{"formula": "alpha-Al2O3", "sg": "R-3c, No. 167", "xc": "fully quasi-harmonic phonons in HSE06 (with r2SCAN's k-mesh correction)", "full-QHA orientation-averaged linear expansion coefficient αL at 300 K with the HSE06 hybrid functional [ppm/°C]": 5.7, "experiment": "linear thermal expansion coefficient 8 10⁻⁶/K (corundum (α), 293 to 1273 K)"}